Computed values

## trirutile LiV2F6
r²SCANh results
mean atomic volume: 11.1 Å³ per atom

## tetragonal Tl5Se2Cl (space group I4/mcm)
r²SCAN+rVV10 results
mean atomic volume: 29.1 Å³ per atom

## tetragonal AgInGeS4 (space group I-4)
r²SCANh results
mean atomic volume: 23.5 Å³ per atom

## VMnNi6 (space group Fm-3m)
r²SCAN+rVV10 results
mean atomic volume: 10.9 Å³ per atom